| crystal | case | functional | remark | result |
|---|---|---|---|---|
| amorphous Al2O3 surface with an OH density of 7.2 nm⁻² | reaction O-H* + HfCpCl3 → O-HfCl3* + CpH (HfCpCl3 = trichloro(cyclopentadienyl)hafnium), 1.11 nm² supercell | rev-vdW-DF2//r²SCAN+rVV10 | not checked against measurements; one patch of a glass that a learned potential made; other bonds change too; the slab has a lower form | reaction energy (from the separated reactants to the adsorbed products) -0.81 eV; reaction energy (from the separated reactants to the separated products) -0.46 eV; desorption energy of the gaseous product 0.35 eV |
| amorphous-phase InGaZnO4 | O atom (neighbours Zn at 1.96 Å (which has 4 O), Zn at 2.03 Å (4 O), In at 2.19 Å (6 O), In at 2.23 Å (6 O); 2.58 Å from the defect) at an O vacancy (charge +2; the missing O was bonded to 1 Ga and 2 Zn; nearest metals Zn at 2.2 Å, Ga at 2.5 Å, Zn at 2.8 Å, Ga at 3.1 Å and Ga at 3.5 Å) | LAK ΔSCF on r²SCAN geometries | not checked against measurements; a learned potential made the glass; without the cell's charged background, about 0.2 eV higher per unit of positive charge | core-level O 1s binding-energy shift (relative to its element's mean in the defect-free film) -0.14 eV |
| transfer of one (CH3)3CN ligand from adsorbed Mo((CH3)3CN)2 to the Mo(111) surface (leaving adsorbed Mo((CH3)3CN)) | - | optB88-vdW//rev-vdW-DF2 | the same calculation in rev-vdW-DF2 missed its lab check | activation barrier from the adsorbed reactant 1.25 eV |
| amorphous indium gallium zinc oxide with an atomic ratio of In:Ga:Zn = 2:1:3 | H atom (of a hydroxyl; nearest O at 0.974 and 2.93 Å; its O has Zn at 2.23 Å (which has 4 O), Zn at 2.28 Å (5 O), In at 2.35 Å (6 O), In at 2.44 Å (6 O)) at interstitial H (charge -1; as a hydroxyl; nearest metals Zn at 2.5 Å, Zn at 2.6 Å, In at 2.7 Å, In at 2.9 Å and Zn at 2.9 Å) | HSE06 on r²SCAN geometries | such values missed their lab check, which had only other elements; a learned potential made the glass; it may ionize in a larger cell; metals trap two of the electrons, and in HSE06 such forms are almost never as stable as charge +1 | quadrupole coupling C_Q of ²H 0.284 MHz; field-gradient asymmetry η 0.02 |
| clean Cu(111) | ordered monolayer of the phosphonic acid C4H11O3P (R-PO(OH)2 → RPO3H* + ½ H2, R = butyl) | BEEF-vdW on rev-vdW-DF2 geometries | this kind of calculation missed its lab check | packing density with the lowest energy per molecule (out of 3.64, 4.55 and 5.21) 4.55 molecules/nm² |
| gas-phase dissociation GeMe2Br2⁻ → GeMeBr2⁻ + CH3 | - | ωB97M-V//ωB97X-D3(BJ) | not checked against measurements | dissociation energy at 0 K 1.22 eV |
| aqueous cleavage of the Si-O bond of SiH(SiH3)2-OH (a cluster model of silicon) by HF2⁻ | 3 added explicit waters, c(etchant) = 1 mol/L, along the associative path | DLPNO-CCSD(T)/CBS//B3LYP-D4 plus ωB97M-V/SMD solvation | this method missed its lab check; the change with temperature is unreliable | log10 of the Eyring rate per bond in s⁻¹ (80 °C, 1 mol/L of etchant) 1.8 |
| reaction CO* → C* + O* on Si-terminated C54-TiSi2(111) | - | r²SCAN+rVV10//rev-vdW-DF2 | the same calculation in rev-vdW-DF2 missed its lab check; the surface itself rearranges; a much lower path may exist; only an estimate, as no saddle converged | activation barrier from the adsorbed reactant 1.03 eV; energy of the transition state relative to the gas-phase reactant -0.34 eV |